According to SG4, Mg4CuGa [C2/c] has a density of states N(E) averaged over approximately E_F ± 0.4 eV of 0.393 states/eV per atom.
At the HISS level, CaCuSi2 [Cmcm] shows a density of states N(E) averaged over approximately E_F ± 0.4 eV of 0.210 states/eV per atom.
According to rVV10, As substituting for Te (next to 3 Ti) in TiPtTe4 [P-3m1] (1 in 16) (remark: doubtful) has a density of states N(E) averaged over approximately E_F ± 0.4 eV of 0.449 states/eV per atom.
According to r2SCAN meta-GGA, a neutral Ge-on-Bi antisite in GeBi2Se4 [R-3m] (under +0.8% of biaxial strain in the (0001) plane (on the ordered crystal's own axes), 28-atom cell) has a density of states N(E) averaged over approximately E_F ± 0.4 eV of 0.390 states/eV per atom.
At the HISS level, Ti13Mo13Si2C24 [P1] (far pair) (remark: doubtful: the cells may differ in a second way, such as a distortion that only some of them made, so their differences needn't come from the stated change) shows a density of states N(E) averaged over approximately E_F ± 0.4 eV of 0.062 states/eV per atom.
According to HSE06 hybrid DFT, Nb-site Lu (Lu_{Nb}) in WC-type niobium nitride [P-6m2] (1 in 18) has a density of states N(E) averaged over approximately E_F ± 0.4 eV of 0.212 states/eV per atom.
At the r2SCAN+SOC level, neutral interstitial Zn (Zn_{i}) in MgLa2Zn3Al4 [P-4m2] (30-atom cell) shows a density of states N(E) averaged over approximately E_F ± 0.4 eV of 0.283 states/eV per atom.
At the r2SCAN+rVV10 level, a neutral Ni-site vacancy (V_{Ni}) (site 2 of 2) in Ni2CuIn [I-4m2] (32-atom cell) shows a density of states N(E) averaged over approximately E_F ± 0.4 eV of 0.678 states/eV per atom.
According to HSE12s, Cu-site Fe (Fe_{Cu}) (site 1 of 2) in enargite-type Cu3SbS4 (1 in 12) (remark: doubtful: the cell isn't fully relaxed) has a density of states N(E) averaged over approximately E_F ± 0.4 eV of 0.177 states/eV per atom, a spin polarisation of the electronic states near the Fermi level of 30.02 %, a net spin magnetisation per cell of 3.02 μ_B and a largest on-site spin moment of 3.635 μ_B.
According to DFT-LDA, Sc2Rh5B2Ge [P4/mbm] has a density of states N(E) averaged over approximately E_F ± 0.4 eV of 0.276 states/eV per atom.
At the vdW-DF3-opt2 level, vanadium-site Sn (Sn_{V}) in CV2 [P-3m1] (5.56% Sn) (remark: doubtful: the average over energy may be far from the value at the Fermi level itself, and can even change the other way) shows a density of states N(E) averaged over approximately E_F ± 0.4 eV of 0.592 states/eV per atom.
According to HSEsol, Ge-site Si (Si_{Ge}) (site 2 of 7) in Sn5Ge7 [Cm] (14.3% Si) has a density of states N(E) averaged over approximately E_F ± 0.4 eV of 0.033 states/eV per atom.
According to HSE06 hybrid DFT, a neutral C-on-Al antisite (C_{Al}) (3-fold site) in GdAl3C3 [P63/mmc] (42-atom cell) has a density of states N(E) averaged over approximately E_F ± 0.4 eV of 0.060 states/eV per atom, a spin polarisation of the electronic states near the Fermi level of 39.37 %, a net spin magnetisation per cell of 42.85 μ_B and a largest on-site spin moment of 7.023 μ_B.
At the r2SCAN+rVV10 level, a neutral Ta-on-Fe antisite (Ta_{Fe}) in Ta6VFe [I4/mmm] (32-atom cell) shows a density of states N(E) averaged over approximately E_F ± 0.4 eV of 1.069 states/eV per atom.
At the SOGGA level, a neutral Pd-site vacancy (V_{Pd}) (10-fold site) in a sheet of Pd5SnTe2 (32-atom cell) shows a density of states N(E) averaged over approximately E_F ± 0.4 eV of 0.462 states/eV per atom.
According to DFT (PBEsol), C substituting for B in Pd7B3 [P63mc] (1 in 12) has a density of states N(E) averaged over approximately E_F ± 0.4 eV of 0.350 states/eV per atom.